## beta-GaTe
DFT-LDA results
density of states within about 0.2 eV of the Fermi level: 0.019 states/eV per atom
shear modulus (Hill average): 18.16 GPa
Young's modulus (Hill average): 45.28 GPa
elastic constant C11: 78.91 GPa
elastic constant C12: 22.65 GPa
elastic constant C13: 12.15 GPa

## IrSrBaO4 (I4mm), under biaxial strain of +1.6% in the (001) plane
vdW-DF-C09 results
density of states within about 0.2 eV of the Fermi level: 0.565 states/eV per atom

## RuNiSi4 (R-3m), at 2.5 GPa
PW91 results
density of states within about 0.2 eV of the Fermi level: 0.341 states/eV per atom

## AlSc2P3 (P-6m2)
WC results
density of states within about 0.2 eV of the Fermi level: 0.190 states/eV per atom

## α-Ti, under biaxial strain of -0.5% in the (0001) plane
DFT (PBEsol) results
density of states within about 0.2 eV of the Fermi level: 1.055 states/eV per atom
mean Fermi velocity: 2.774 10⁵ m/s
energy relative to the unstrained cell: 1.132 meV/atom
mean in-plane stress, positive in tension: -1.044 GPa

## Cu3Au-type Cu3Pt
DFT-LDA results
density of states within about 0.2 eV of the Fermi level: 0.425 states/eV per atom

## ScFeLa2O6 (P4/mmm), lattice fixed to that of La2FeAlO6
DFT-LDA results
density of states within about 0.2 eV of the Fermi level: 0.304 states/eV per atom
spin polarisation near the Fermi level: -72.47 %
largest spin moment on one atom: 1.430 μB

## RuTi (Pm-3m), lattice fixed to that of HfRu
r2SCAN meta-GGA results
density of states within about 0.2 eV of the Fermi level: 0.226 states/eV per atom
mean Fermi velocity: 6.227 10⁵ m/s
shear modulus (Hill average): 76.85 GPa
Young's modulus (Hill average): 188.1 GPa
elastic constant C11: 276.2 GPa
elastic constant C12: 32.11 GPa

## HfWTe4 (P3m1)
rev-vdW-DF2 results
density of states within about 0.2 eV of the Fermi level: 0.338 states/eV per atom

## NbTaK2S6 (P4/mmm)
DFT (PBE) results
remark: doubtful
density of states within about 0.2 eV of the Fermi level: 0.323 states/eV per atom

## TiTaN2 (P4/mmm)
revPBE results
density of states within about 0.2 eV of the Fermi level: 0.444 states/eV per atom
mean Fermi velocity: 8.396 10⁵ m/s

## VN (P63mc)
r2SCAN meta-GGA results
density of states within about 0.2 eV of the Fermi level: 0.471 states/eV per atom
mean Fermi velocity: 2.384 10⁵ m/s

## ZrNbFe4 (F-43m)
DFT (PBE) results
density of states within about 0.2 eV of the Fermi level: 1.155 states/eV per atom
spin polarisation near the Fermi level: -31.77 %
largest spin moment on one atom: 1.693 μB

## In2Mn3Re3C2 (P-4m2)
DFT (PBEsol) results
remark: not the ground state
density of states within about 0.2 eV of the Fermi level: 0.782 states/eV per atom
spin polarisation near the Fermi level: -13.01 %
largest spin moment on one atom: 1.978 μB

## TiWSi2 (Pmc21)
DFT-LDA results
density of states within about 0.2 eV of the Fermi level: 0.714 states/eV per atom

## BaCuHfO4 (I4mm)
DFT (PBE) results
remark: doubtful
density of states within about 0.2 eV of the Fermi level: 0.095 states/eV per atom

## IrNi3Ge2Si2 (I4mm), -2% uniaxial deformation along [110]
optB88-vdW results
density of states within about 0.2 eV of the Fermi level: 0.224 states/eV per atom

## NbC (P-6m2)
WC results
density of states within about 0.2 eV of the Fermi level: 0.834 states/eV per atom
mean Fermi velocity: 3.611 10⁵ m/s

## AgPt2ScO4 (Immm)
DFT (PBEsol) results
density of states within about 0.2 eV of the Fermi level: 0.633 states/eV per atom

## VZrN2 (P-6m2)
DFT (PBEsol) results
density of states within about 0.2 eV of the Fermi level: 0.509 states/eV per atom

## Hf2CSi (Pmmn), at 12 GPa
r²SCAN+SOC results
density of states within about 0.2 eV of the Fermi level: 0.202 states/eV per atom

## Ni2AuCoGe4 (Pm)
DFT (PBE) results
density of states within about 0.2 eV of the Fermi level: 0.337 states/eV per atom

## ordered Hf0.4Zr0.6N (R-3m), +2.4% uniaxial deformation along [1-100]
DFT (PBEsol) results
density of states within about 0.2 eV of the Fermi level: 0.343 states/eV per atom
energy relative to the unstrained cell: 7.039 meV/atom
uniaxial stress, positive in tension: 8.239 GPa

## InBiO2Te (I4mm)
DFT (PBE) results
density of states within about 0.2 eV of the Fermi level: 0.181 states/eV per atom

## Pd2RuNiGe2 (P-6m2), at 5 GPa
RPBE results
density of states within about 0.2 eV of the Fermi level: 0.533 states/eV per atom

## NiSBr, sheet, +6% uniaxial strain along a shortest lattice vector
DFT-LDA results
density of states within about 0.2 eV of the Fermi level: 0.659 states/eV per atom
energy relative to the unstrained cell: 22.21 meV/atom
uniaxial stress, positive in tension: 4.726 N/m

## TaBiPb2O6 (P4/mmm)
DFT (PBE) results
density of states within about 0.2 eV of the Fermi level: 0.173 states/eV per atom

## Mo5Ta (Cmmm)
RPBE results
remark: doubtful: the average over energy may be far from the value at the Fermi level itself, and can even change the other way
density of states within about 0.2 eV of the Fermi level: 0.540 states/eV per atom

## ordered HgSe0.5Te0.5 (R-3m), external pressure of 1.5 GPa
DFT (PBEsol) results
density of states within about 0.2 eV of the Fermi level: 0.578 states/eV per atom
mean Fermi velocity: 6.628 10⁵ m/s

## Al3CuIr (P3m1), lattice fixed to that of NiCuAl3
LAK results
density of states within about 0.2 eV of the Fermi level: 0.178 states/eV per atom

## rutile-type CrO2, under biaxial strain of -0.8% in the (110) plane
DFT (PBE) results
density of states within about 0.2 eV of the Fermi level: 0.215 states/eV per atom
spin polarisation near the Fermi level: 100 %
largest spin moment on one atom: 2.244 μB

## C15b Ni5Zr, -2.4% (111) biaxial strain, out-of-plane dimension fixed
DFT (PBE) results
density of states within about 0.2 eV of the Fermi level: 1.111 states/eV per atom
spin polarisation near the Fermi level: -17.27 %
largest spin moment on one atom: 0.214 μB
energy relative to the unstrained cell: 21.30 meV/atom
mean in-plane stress, positive in tension: -11.72 GPa